Simulation summary

Formula	Space group	Method	Calculated largest energy gap near the Fermi level [eV]	Calculated E$_{gap}$ (HOMO-LUMO) [eV]
PbSiC$_{2}$	P3m1, no. 156	PBEsol	0.326	0.326